Calculated properties

gaseous SbBr2, name: antimony dibromide / ωB97M-V//ωB97X-D3(BJ) (remark: a ground state's spin is unsure) / Sb 5p share of the extra electron's orbital in the relaxed anion 80 % / Br 4p share of the extra electron's orbital in the relaxed anion 19 % / root-mean-square radius of the extra electron's orbital in the relaxed anion 2.0 Å